With DFT (PBE), we obtain for Cs₆OBr₄ [R3̄c, #167] (-0.8% biaxial strain parallel to (0001)) an energy relative to the unstrained cell of 0.362 meV/atom and a mean in-plane stress, positive in tension of -0.148 GPa.